Crystal & Space group & System & measured & Method & Remark & Result \\
\hline
rutile TiO2 & P42/mnm & +1% biaxial strain in the (001) plane, other dimensions held & - & DFT (LDA) & - & frequency of the lowest Γ-point optical mode (negative values denote imaginary frequencies) 75.30 cm-1 \\
indium monotelluride (InTe) & - & atomically thin sheet & - & DFT-PBEsol & - & frequency of the lowest Γ-point optical mode (negative values denote imaginary frequencies) 30.57 cm-1 \\
Li2SrGa2 & I4/mmm, no. 139 & +3% biaxial strain in the (001) plane, other dimensions held & - & DFT-PBEsol & - & frequency of the lowest Γ-point optical mode (negative values denote imaginary frequencies) 71.96 cm-1 \\
KScO2 & R-3m & - & - & PET-OMat-S (machine-learned potential) & - & frequency of the lowest Γ-point optical mode (negative values denote imaginary frequencies) 117.5 cm-1 \\
PbSiGe2 & P3m1, no. 156 & - & - & MACE-MPA-0 (machine-learned potential) & - & frequency of the lowest Γ-point optical mode (negative values denote imaginary frequencies) 31.43 cm-1 \\
Li8TaO6 & R-3, no. 148 & - & - & PET-OMat-S (machine-learned potential) & - & frequency of the lowest Γ-point optical mode (negative values denote imaginary frequencies) 182.6 cm-1 \\
SnZrO3 & R3m, no. 160 & +1% biaxial strain in the (0001) plane, other dimensions held & - & PBE+D3(BJ)-ATM & - & frequency of the lowest Γ-point optical mode (negative values denote imaginary frequencies) 133.6 cm-1; average electronic part of the relative permittivity 5.794; directionally averaged long-wavelength refractive index 2.407; birefringence Δn (ne − no) -0.121 \\
tetragonal perovskite lead titanate & - & +1% biaxial strain in the (001) plane & unstrained PbTiO3 (P4mm): electronic permittivity 7 (300 K), refractive index 2.6977 (at 589 nm) & DFT-PBE & - & frequency of the lowest Γ-point optical mode (negative values denote imaginary frequencies) 94.31 cm-1; average electronic part of the relative permittivity 6.210; directionally averaged long-wavelength refractive index 2.492; birefringence Δn (ne − no) -0.079 \\
ordered BeSe0.75S0.25 & P-43m, no. 215 & -3% biaxial strain in the (111) plane & - & PET-OMat-S (machine-learned potential) & - & frequency of the lowest Γ-point optical mode (negative values denote imaginary frequencies) 139.3 cm-1 \\
Sr2HfRuO6 & P4/mmm, no. 123 & - & - & SevenNet-l3i5 (machine-learned potential) & - & frequency of the lowest Γ-point optical mode (negative values denote imaginary frequencies) 68.67 cm-1 \\
YGaN2 & I4_1/amd, no. 141 & - & - & PET-OMat-S+D3(BJ) (machine-learned potential) & - & frequency of the lowest Γ-point optical mode (negative values denote imaginary frequencies) -237.5 cm-1 \\
ordered Cd0.5Zn0.5S0.5Se0.5 & P3m1, no. 156 & - & - & Stillinger-Weber (force field) & - & frequency of the lowest Γ-point optical mode (negative values denote imaginary frequencies) 56.98 cm-1 \\
BaAl2ZrO6 & R32, no. 155 & - & - & rigid-ion Morse (force field) & - & frequency of the lowest Γ-point optical mode (negative values denote imaginary frequencies) -228.5 cm-1 \\
CuAl3 & P4/mmm, no. 123 & - & - & DFT-PBEsol & - & frequency of the lowest Γ-point optical mode (negative values denote imaginary frequencies) 97.66 cm-1 \\
GeSn5N8 & Pm & - & - & DFT-PBE & - & frequency of the lowest Γ-point optical mode (negative values denote imaginary frequencies) 18.19 cm-1 \\
4H hexagonal silver & - & +1.5% uniaxial strain along [1-100], other dimensions held & - & EAM (force field) & - & frequency of the lowest Γ-point optical mode (negative values denote imaginary frequencies) 48.12 cm-1 \\
cinnabar-type mercury telluride & - & on the lattice of CdTe & - & DFT-PBEsol & - & frequency of the lowest Γ-point optical mode (negative values denote imaginary frequencies) 18.73 cm-1 \\
MnFeCoNi & Pmm2, no. 25 & - & - & MACE-MPA-0 (machine-learned potential) & not the ground state & frequency of the lowest Γ-point optical mode (negative values denote imaginary frequencies) 136.5 cm-1 \\
MoSSe & P-6m2 & +0.5% uniaxial strain along [0001] & - & SevenNet-l3i5+D3(BJ) (machine-learned potential) & - & frequency of the lowest Γ-point optical mode (negative values denote imaginary frequencies) 15.86 cm-1 \\
TiP-type hafnium phosphide & - & - & - & MACE-MPA-0 (machine-learned potential) & - & frequency of the lowest Γ-point optical mode (negative values denote imaginary frequencies) 72.69 cm-1 \\
ordered Ta0.5Nb0.5N & P3m1, no. 156 & - & - & PET-MAD-S 1.6 (machine-learned potential) & - & frequency of the lowest Γ-point optical mode (negative values denote imaginary frequencies) 107.1 cm-1 \\
L11 NiCu & - & at 1.5 GPa & - & MACE-MPA-0 (machine-learned potential) & - & frequency of the lowest Γ-point optical mode (negative values denote imaginary frequencies) 122.2 cm-1 \\
ordered AlP0.25As0.75 & Amm2, no. 38 & - & - & DFT-r2SCAN & - & frequency of the lowest Γ-point optical mode (negative values denote imaginary frequencies) 79.88 cm-1; average electronic part of the relative permittivity 7.977; directionally averaged long-wavelength refractive index 2.824 \\
SbTaF8 & P2/m, no. 10 & - & - & SevenNet-0+D3(BJ) (machine-learned potential) & - & frequency of the lowest Γ-point optical mode (negative values denote imaginary frequencies) -122.0 cm-1 \\